DFT results

crystal & symmetry & functional & result \\
\hline
tetragonal Sr2MgAl3Ge4 & P-4m2 & DFT (r2SCAN) & Sr 4d PDOS at E_F (states/eV/Sr atom) 0.19; Al 3p PDOS at E_F (states/eV/Al atom) 0.23; Ge 4s PDOS at E_F (states/eV/Ge atom) 0.061; Ge 4p PDOS at E_F (states/eV/Ge atom) 0.19 \\
Sr2YPd4Ga3 & P-4m2 & DFT (r2SCAN) & Sr 4d PDOS at E_F (states/eV/Sr atom) 0.50; Y 4d PDOS at E_F (states/eV/Y atom) 0.96; Pd 4d PDOS at E_F (states/eV/Pd atom) 0.25; Ga 4s PDOS at E_F (states/eV/Ga atom) 0.042; Ga 4p PDOS at E_F (states/eV/Ga atom) 0.68 \\
tetragonal CeRhGe3 & I4mm & DFT (r2SCAN) & Ce 5d PDOS at E_F (states/eV/Ce atom) 0.22; Ce 4f PDOS at E_F (states/eV/Ce atom) 0.44; Rh 4d PDOS at E_F (states/eV/Rh atom) 0.28; Ge 4s PDOS at E_F (states/eV/Ge atom) 0.037; Ge 4p PDOS at E_F (states/eV/Ge atom) 0.17 \\
NbFe2Ni9 & P4/mmm & DFT (r2SCAN) & Nb 4d PDOS at E_F (states/eV/Nb atom) 0.32; Fe 3d PDOS at E_F (states/eV/Fe atom) 0.23; Ni 3d PDOS at E_F (states/eV/Ni atom) 0.49 \\